Calculated properties

crystal  symmetry  case  functional  VBM depth below vacuum [eV]
FeAg3F8(010)  P1  outermost layer F, subsurface AgF, from the bulk band edges  r2SCAN  7.12